Calculations on ZrInSn2 (P4/mmm) with LDA (VWN) yield a DOS within ~0.2 eV of EF of 0.563 states/eV per atom and a ⟨vF⟩ of 5.061 10⁵ m/s.
Calculations on BiAu2Y2 (P4/mbm) with r2SCAN+D3(BJ) yield a DOS within ~0.2 eV of EF of 0.486 states/eV per atom.
With DFT-HSE06, we obtain for an Au5Hf(100) slab (C2/m) (17.6 Å thick) (remark: doubtful) a DOS within ~0.2 eV of EF of 0.329 states/eV per atom.
Calculations on a NbHf2TiO8(010) slab (Cmmm) (10.2 Å thick) with DFT-PBEsol yield a DOS within ~0.2 eV of EF of 0.313 states/eV per atom, a spin polarization P close to the Fermi level of 25.33 % and a max. atomic spin moment ms of 0.346 μB.